First-principles data

Calculations on Au8Hg3O16Zn (No. 115) with Meep, on r2SCAN+rVV10 with the gap of HSE06 yield a metalens zone efficiency at 633 nm of 59 %. Calculations on Hg6O24PbSrTi8 (No. 148) with Meep, on r2SCAN with the gap of HSE06 yield a metalens zone efficiency at 633 nm of 64 %. Calculations on BeTe2Zn (No. 122) with Meep, on r2SCAN with the gap of HSE06 yield a metalens zone efficiency at 633 nm of 79 %. With Meep, on r2SCAN+rVV10 with the gap of HSE06, we obtain for B12Ge2Zn (No. 62) a metalens zone efficiency at 633 nm of 79 %. Calculations on LiGaWMo2O8 (Cmc21) with Meep, on r2SCAN with the gap of HSE06 yield a metalens zone efficiency at 633 nm of 70 %. With Meep, on r2SCAN with the gap of HSE06, we obtain for O8SnTi3 (No. 71) a metalens zone efficiency at 633 nm of 50 %. With Meep, on r2SCAN+rVV10 with the gap of HSE06, we obtain for AgBiHg2O12Ti4 (No. 71) a metalens zone efficiency at 633 nm of 75 %.